Simulation summary

When a neutral vanadium vacancy defect (Va_V) (site 1 of 2) in V2NbTa2C5 [R3m] (40-atom supercell, referenced to the pure elements) is calculated with r²SCAN, the formation energy is 4.73 eV. When the CaVB4(11-20) surface [P6/mmm] (6.1 Å thick layer) is calculated with r²SCAN, the mean nearest-neighbour distance is 1.992 Å, the film thickness measured between the outermost atomic centers is 5.601 Å and the minimum nearest-neighbour distance is 1.679 Å. When the orthorhombic zinc germanium nitride(0 1 0) surface (12.8 Å thick layer) is calculated with HSE, the calculated Eg (direct) is 2.930 eV. When bulk ZnGeN2 (orthorhombic, Pna21) is measured, the band gap is 3.3 eV. When Zr substituting for Hf in CaHfS3 [Pnma] (1 in 8) is calculated with HSE, the calculated maximum gap around the Fermi energy is 2.273 eV and the calculated HOMO-LUMO gap is 2.273 eV. When the Nb6MoCr(1 0 0) surface [I4/mmm] (11.3 Å thick layer) is calculated with HSE (remark: doubtful: the cells may be in different spin or electronic states, so their differences needn't come from the stated change), the DOS within ~0.2 eV of EF is 0.821 states/eV per atom. When the nickel tungstate(0 1 0) surface [P2_1/c] (4.7 Å thick layer) is calculated with HSE, the E_vac − E_CBM is 4.59 eV. We ran HISS on the barium vanadium sulfide(1 1 0) surface [Cmc2_1] (23.0 Å thick layer) (remark: doubtful: it includes the strain energy of another functional's geometry) and found that its E_surf is 0.30 J/m². When a zinc-for-magnesium substitution (Zn_Mg) (next to 2 Ag, 8 Mg and 2 Y) in Mg4YAg [Pmma] (site fraction 1/16) is calculated with optPBE-vdW, the DOS within ~0.4 eV of EF is 0.501 states/eV per atom. When a germanium-for-tin substitution (Ge_Sn) in strontium stannate [Imma] (site fraction 1/6) is calculated with GGA-PBEsol, the substitution energy is 0.21 eV. We ran PBEsol+SOC on Co2Pt5Ni3 [C2/m] and found that its DOS within ~0.2 eV of EF is 1.315 states/eV per atom, its largest single-site spin moment (m_max) is 1.869 Bohr magnetons and its max. abs. orbital moment on a single atom is 0.096 Bohr magnetons. When a neutral hafnium vacancy defect (Vac_Hf) (next to 3 C and 1 N) in Hf2CN [R3m] (28-atom supercell, referenced to the pure elements) is calculated with r²SCAN, the formation energy is 5.56 eV. We ran r²SCAN on the KCl2(0 1 0) surface [C2/m] (10.8 Å thick layer) and found that its E_surf is 0.33 J/m². When MgCd2Te3 [Cc] is calculated with GGA-PBEsol, the effective mass of electrons is 0.10 m0. When a two-dimensional (2D) nanosheet of hexagonal boron nitride (layer count 1) is calculated with HSEsol, the calculated Eg is 5.71 eV. In experiments on BN (hexagonal, P63/mmc), the band gap is 5.9 eV (monolayer, 298 K, approximate value). When the Sr8Ag(1 0 1) surface [I4/mmm] (8.4 Å thick layer) is calculated with TASK (remark: doubtful), the DOS within ~0.2 eV of EF is 0.913 states/eV per atom. When a neutral C vacancy (next to 3 Hf and 3 Nb) in Hf2NbC3 [P-3m1] (24-atom cell) is calculated with TASK, the DOS within ~0.4 eV of EF is 0.224 states/eV per atom. When aluminum on a lattice site (Al_Sn) in α-tin [Fd-3m] (Al doping level: 6.25%) is calculated with r²SCAN, the DOS within ~0.4 eV of EF is 0.186 states/eV per atom. We ran HSE on the (11-20) surface of CaLaNi4Ge2 [P-6m2] (10.2 Å film) and found that its calculated Eg is 0.00 eV. When a film with its surfaces parallel to the (001) planes of BaNiSi (about 8 Å thick, orientation given in the ordered crystal's axes, with gallium in place of the outermost silicon) is calculated with GGA-PBEsol, the mean nearest-neighbour distance is 2.558 Å, the separation of the outermost nuclei along the surface normal is 6.507 Å and the separation between a replacement atom and the closest atom in the rest of the thin film is 2.301 Å. When a (001) film of Au2SnBi (about 8 Å thick ({10-10} on the underlying hexagonal axes), with In for the outermost Bi) is calculated with LDA (VWN), the DOS within ~0.2 eV of EF is 0.467 states/eV per atom. When the CuBiS2(11-20) surface [R-3m] (10.4 Å thick layer) is calculated with r²SCAN, the ionisation energy is 4.93 eV. When a neutral antimony vacancy defect (Vac_Sb) (site 2 of 4) in In3AsSb2 [P3m1] (36-atom supercell, referenced to the pure elements) is calculated with MS0 (remark: doubtful: it includes the strain energy of another functional's geometry), the formation energy is 2.21 eV. When Mn2Al2SiGe [Imma] is calculated with r²SCAN (remark: doubtful: it includes the strain energy of another functional's geometry), the MnAlGe–MnAlSi mixing energy (P4/nmm endmembers as reference) is 12.68 meV per atom. We ran r²SCAN+rVV10 on a vanadium-for-iridium substitution in Sc2Ir2O7 [Fd-3m] (site fraction 1/8) and found that its DOS within ~0.4 eV of EF is 0.335 states/eV per atom, its spin polarisation in the vicinity of the Fermi level is -34.50 %, its cell spin magnetic moment is 4.039 Bohr magnetons and its largest single-site spin moment (m_max) is 0.593 Bohr magnetons. When the HfZrAs2S2(1 0 0) surface [Imm2] (7.1 Å thick layer) is calculated with HISS (remark: doubtful: it includes the strain energy of another functional's geometry), the E_surf is 1.48 J/m². When neutral antisite tellurium on the sulfur sublattice (Te_S) (site 2 of 2) in In6TeS2Se3 [Cm] (36-atom supercell, referenced to the pure elements) is calculated with r²SCAN+D4+SOC (remark: doubtful: it includes the strain energy of another functional's geometry), the formation energy is 0.75 eV. When Ca4Cu3Al [Pmm2] is calculated with r²SCAN, the DOS within ~0.4 eV of EF is 0.627 states/eV per atom. We ran PET-OMat-S (machine-learned potential) on Mg2Sc2Ag3 [R-3m] and found that its lowest optical-branch frequency at the BZ center (negative for an imaginary mode) is 61.40 cm-1. We ran HISS on the (100) surface of TaFePt2 [I4/mmm] (7.7 Å film) (remark: doubtful: it includes the strain energy of another functional's geometry) and found that its E_surf is 2.72 J/m². When MnIn2HfO6 [R3] is calculated with GGA-PBEsol, the largest single-site spin moment (m_max) is 4.323 Bohr magnetons. We ran SCAN+rVV10 on Heusler Co2MnGa [Fm-3m] and found that its DOS within ~0.4 eV of EF is 0.748 states/eV per atom, its spin polarisation in the vicinity of the Fermi level is 19.36 % and its largest single-site spin moment (m_max) is 2.919 Bohr magnetons. In the lab, Co2MnGa (Fm-3m) shows an ordered moment of 3 μB (L21, for Mn). We ran optB88-vdW on a cadmium-for-niobium substitution (Cd_Nb) (site 2 of 2) in monoclinic niobium ditelluride (site fraction 1/9) (remark: doubtful: it includes the strain energy of another functional's geometry) and found that its substitution energy is 1.60 eV.